Simulation summary

ZrGe2O6, slab cut parallel to the (10-11) plane, roughly 12 angstroms thick, using the ordered phase's crystallographic axes, outermost oxygen atoms replaced by sulfur by r²SCAN → theoretical band gap 2.9 eV
Cs5CuSb2 (R-3m, rhombohedral), (11-20) surface plane, 9.5 Å slab by HSEsol → theoretical band gap 0.5 eV
GaSnTe (R-3m, rhombohedral), 2D form, 1 ML by HSE12 (remark: doubtful) → theoretical band gap 0.2 eV
TiIr2 (Pnma, orthorhombic) by DFT-LDA → theoretical band gap 0.0 eV
Sc2O (I41/amd, tetragonal), (001) surface plane, 12.0 Å slab by HSE → theoretical band gap 0.0 eV
Ba2Au (I4/mcm), (100) surface, 11.8 Å film by HSEsol → theoretical band gap 0.0 eV
TiSnS4 (P21/c, monoclinic), (001) surface plane, 6.1 Å slab by HISS (remark: doubtful: the cells may differ in a second way, such as a distortion that only some of them made, so their differences needn't come from the stated change) → theoretical band gap 2.2 eV
Zr3Pd2Al (P4/mmm, tetragonal) by HSE → theoretical band gap 0.0 eV
Sc2As (P-62m, hexagonal), (10-10) surface plane, 6.3 Å slab by HSE → theoretical band gap 0.0 eV
La3Al3Si (Imm2, orthorhombic), (010) surface plane, 11.0 Å slab by HSE → theoretical band gap 0.0 eV
ThOHCl (R-3m, rhombohedral), 2D form, 1 ML by r²SCAN → theoretical band gap 4.5 eV
Zr2Sn3S3Se7 (Cm, monoclinic), 2D form, 1 ML by r²SCAN → theoretical band gap 0.3 eV